* iridium monosilicide (#198): r2SCAN magnetization M 0.00 Bohr magnetons per atom
* Si4Ti2Zn (#63): r2SCAN magnetization M 0.00 Bohr magnetons per atom
* alpha-PtTi: r2SCAN (remark: the magnetic order is undecided) magnetization M 0.00 Bohr magnetons per atom
* HfS4Sc2 (#65): r2SCAN magnetization M 0.00 Bohr magnetons per atom
* Cu2Gd3Sb4Zn (#122): r2SCAN (remark: the magnetic order is undecided) magnetization M 0.75 Bohr magnetons per atom
* Rh5Sn (#65): r2SCAN magnetization M 0.00 Bohr magnetons per atom
* Al31Bi16IrSb16 (#5): r2SCAN+rVV10 magnetization M 0.00 Bohr magnetons per atom
* In2S5Zn2 (#160): r2SCAN+rVV10 magnetization M 0.00 Bohr magnetons per atom
* BeO48Pb15Zr16 (#44): r2SCAN magnetization M 0.00 Bohr magnetons per atom
* AsGePa (#139): r2SCAN magnetization M 0.00 Bohr magnetons per atom
* BaCs2O7P2 (#14): r2SCAN+rVV10 magnetization M 0.00 Bohr magnetons per atom
* Lu2CoAl3 (P63/mmc): r2SCAN magnetization M 0.00 Bohr magnetons per atom